Computed values

| Formula | System | Theory | Remark | Result |
|---|---|---|---|---|
| alpha-N₄Si₃ | substitutional vanadium impurity at the Si site, on the 6c site with 4 N neighbours at a mean 1.74 Å | HSE06 hybrid DFT | this method missed its lab check on levels | zero-phonon line energy E_ZPL for capture of an electron by the defect with charge 0 3.40 eV; Franck-Condon shift dFC for capture of an electron by a center of charge 0 0.76 eV; average phonon energy for electron capture in charge state 0 111 meV; lower bound on the Huang–Rhys factor S for electron capture in charge state 0 6.8; classical barrier for nonradiative electron capture in the 0 charge state 2.30 eV; peak photon energy emitted if electron capture by the 0 charge state is radiative 2.64 eV |
| rutile O₂Ti | Zn interstitial defect (Znᵢ) | DD-RSH-CAM | a lower state may be missing; this method missed its lab check on levels | no-phonon line energy for hole trapping by the defect in charge state +1 3.49 eV; relaxation energy E_rel (hole capture, initial charge +1) 1.11 eV; mean phonon energy ħω for hole capture at q = +1 83 meV; HR factor S, lower limit (h⁺ capture, charge state +1) 13.4; ΔEb (classical, nonradiative hole capture, q = +1) 1.29 eV; free-to-bound emission peak (radiative hole capture, initial q = +1) 2.39 eV |